Computed values

According to the learned potential PET-MAD (on structures that it relaxed and DFT didn't), SrSi4O9 (P-6c2) (ion: Cu, by: interstitial) has an energy barrier for interstitial copper migration in three dimensions from a machine-learned interatomic potential of 4.21 eV.